Calculated properties

crystal & symmetry & method & largest longitudinal e [C/m²] & largest longitudinal d [pC/N] & largest shear d [pC/N] & size of hydrostatic d [pC/N] & largest longitudinal g [mV m/N] & largest thickness coupling k2 [%] \\
\hline
SnSiSe4 & P-42c & r2SCAN+rVV10 and r2SCAN & 0.10 & 3.6 & 13.0 & 0.0 & 40.3 & 0.2 \\